DFT results

r2SCAN+rVV10 run on TaF5 on low-cristobalite SiO2(101) with OSiMe3 and OH densities of 2.4 and 2.4 per nm², respectively, coverage 0.61 per nm², intact (remark: not checked against measurements; distant slab atoms move, so it may depend on the cell's size; one of several forms of this termination; counts from the monomer, though the vapour can be largely dimers) finished: binding energy to the surface (negative if bound) = -1.21 eV
r2SCAN+rVV10 run on Mo(CO)6* on m-HfO2(001) fluorinated with 7.6 bridging F per nm², coverage 0.95 per nm², intact (remark: not checked against measurements; one of several forms of this termination; the surface is metastable, as it has a lower form) finished: binding energy to the surface (negative if bound) = -0.99 eV
rev-vdW-DF2//r2SCAN+rVV10 run on W(CO)6 adsorbed at the bare (0001) face of α-Al2O3, coverage 0.73 per nm², intact (remark: not checked against measurements) finished: binding energy to the surface (negative if bound) = -1.01 eV